Simulation summary

Q: What does r²SCAN give for substitutional Sn on the Al site in yttrium aluminum garnet (YAG) (substitutional site 16a, coordination number 6 with O ligands, mean bond length at the site 1.92 Å)?
A: The unpaired electrons (charge +1) is 0.0, the unpaired electrons (charge 0) is 1 and the unpaired electrons (charge -1) is 0.0.

Task: estimate the r²SCAN result for substitutional P on the Ge site in quartz-type germanium dioxide.
Answer: unpaired electrons (charge +1) 0.0 and unpaired electrons (charge 0) 1

Task: estimate the r²SCAN result for substitutional K on the Ga site in gallium nitride (remark: the spin is unsure).
Answer: unpaired electrons (charge +1) 3, unpaired electrons (charge 0) 2, unpaired electrons (charge -1) 1, unpaired electrons (charge -2) 0.0, local moment on the K atom (charge +1, in its PAW sphere) 0.14 μB and local moment on the K atom (charge 0, in its PAW sphere) 0.09 μB

Task: estimate the r²SCAN result for interstitial Co in B20 ruthenium monosilicide (remark: a lower state may be missing).
Answer: unpaired electrons (charge +1) 2, unpaired electrons (charge -1) 0.0 and local moment on the Co atom (charge +1, in its PAW sphere) 1.04 μB

Q: What does r²SCAN give for substitutional Ga on the C site in 3C-silicon carbide (remark: the spin is unsure)?
A: The unpaired electrons (charge 0) is 1, the unpaired electrons (charge -1) is 0.0 and the local moment on the Ga atom (charge 0, in its PAW sphere) is 0.22 μB.

Q: What does r2SCAN+rVV10 give for C on S's site in 3R-MoS2 [R3m] (on the 3a site with 3 Mo neighbours at a mean 2.40 Å)?
A: The unpaired electrons (charge 0) is 0.0, the unpaired electrons (charge -1) is 1 and the local moment on the C atom (charge -1, in its PAW sphere) is 0.29 μB.

Task: estimate the r²SCAN result for substitutional Fe on the In site in indium nitride.
Answer: unpaired electrons (charge +3) 2, unpaired electrons (charge +2) 3, unpaired electrons (charge +1) 4, unpaired electrons (charge 0) 5, local moment on the Fe atom (charge +3, in its PAW sphere) 1.75 μB and local moment on the Fe atom (charge +2, in its PAW sphere) 2.89 μB

Task: estimate the r²SCAN result for interstitial Ta in rhombohedral indium gallium zinc oxide [R3m, #160] (remark: the spin is unsure; a lower state may be missing; the guest may have taken a host atom's site).
Answer: unpaired electrons (charge +5) 0.0

Task: estimate the r²SCAN result for interstitial F in bixbyite In2O3 [Ia-3] (remark: a lower state may be missing).
Answer: unpaired electrons (charge 0) 1 and unpaired electrons (charge -1) 0.0

Q: What does r²SCAN give for interstitial Zn in Cu2O [Pn-3m] (remark: the spin is unsure; a lower state may be missing; the guest may have taken a host atom's site)?
A: The unpaired electrons (charge +2) is 0.0.

Task: estimate the r²SCAN result for interstitial B in zinc-blende CdS [F-43m] (remark: a lower state may be missing; the spin is unsure).
Answer: unpaired electrons (charge +3) 0.0, unpaired electrons (charge +1) 0.0, unpaired electrons (charge 0) 1 and local moment on the B atom (charge 0, in its PAW sphere) 0.16 μB

Task: estimate the r²SCAN result for Zr on Al's site in alpha-AlF3 [R-3c] (remark: the spin is unsure).
Answer: unpaired electrons (charge +1) 0.0, unpaired electrons (charge 0) 1, unpaired electrons (charge -1) 0.0 and local moment on the Zr atom (charge 0, in its PAW sphere) 0.78 μB